According to r2SCAN on r2SCAN+rVV10 geometries, a surface Co atom (bonded to H and 9 Co, and to C of the adsorbate; level with the adsorbate-free surface's top heavy atom; one of 2 alike) beside intact adsorbed (benzene)(1,3-cyclohexadiene)ruthenium on adsorbate-free Co(0001) (at a coverage of 1.19/nm²) (remark: partly dissociated, with a bond stretched by over 18%) has a Bader atomic charge q(Co) in the electronic ground state of 0.07 e, a net Bader charge of the core-ionized cobalt atom, core-hole charge included of -0.04 e, a spin magnetic moment localised on the cobalt site in the ground state (GS) of 1.72 μB and a Co local spin moment in the core-ionized state of 0.45 μB.